{"formula": "a Si dangling bond (backed by three O) near the interface of SiO2 on Si(001) (model 4)", "case": "3.3 Å into the amorphous SiO2 from interface 1, total charge 0, reaction: Si• + H2O → Si-OH + H", "xc": "HSE06 hybrid DFT", "remark": "one path at one site in one model; the bonds that change differ from those named; only one step of a longer route, starting from an intermediate; not checked against measurements", "energy of the final state relative to the neutral dangling bond alone and H2O in the gas [eV]": -0.43}